AsIZn2 (I-42d, #122) was studied in PBEsol, where its volume per atom equals 27 A^3/atom.
Within HSE06, CGeV2 (P63/mmc, #194) is found to have a volume per atom of 11 A^3/atom.
Within HSE03, Cr2FeS4 (C2/m, #12) (at 6 GPa) is found to have a DOS near EF (about ±0.2 eV) of 0.245 states/eV per atom.
Al2As6Ga5Sb (R3m, #160) (+3% uniaxial strain along [11-20]) was studied in PBEsol, where its a equals 4.054 Å, its lattice constant c equals 69.15 Å, its mass per unit volume equals 4.837 g cm⁻³, its average nearest-neighbor distance equals 2.465 Å, its shortest Sb nearest-neighbour distance equals 2.569 Å and its largest Sb–ligand distance in the first coordination shell equals 2.641 Å.